Simulation summary

[r²SCAN] Li3MgHf12N16 [Im-3m]: mass density = 11.27 g/cm^3, formation energy ΔE_cp relative to the most competing phases = 12 meV per atom, cohesive energy = 6.80 eV per atom, density of states at the Fermi level = 0.11 per eV per atom
[Boltzmann equation in r²SCAN+rVV10] BiCuSe2 [Pnma], temperature: 300: mean κ_lat at room temperature obtained by solving the phonon Boltzmann equation with r2SCAN force constants = 1.53 W/(m K), smallest eigenvalue of the κ_L tensor at room temperature (r2SCAN-BTE) = 0.80 W/(m K), ratio of maximum to minimum directional lattice thermal conductivity at room temperature from the Boltzmann transport equation with the r2SCAN functional = 2.81, ⟨Γ/ω⟩ (phonon BTE, r2SCAN, 300 K) = 4.63 %, ratio of coherence conductivity κ_c to total lattice thermal conductivity κ_L at room temperature (BTE with the r2SCAN functional) = 6.34 %